Calculated properties

PbCdSn2Se4 (space group C2/m, no. 12) was studied in PET-OMat-S (machine-learned potential), where its cell volume per atom equals 27.5 Å3/atom.